[r²SCAN] Ag in Im-3m (remark: doubtful): density of states within about 0.2 eV of the Fermi level = 0.272 states/eV per atom